DFT results

formula, symmetry, system, functional, work function φ [eV]
Pd2SiGe(010), "Pmc21, No. 26", 18.5-Å-thick slab, DFT (LDA), 4.48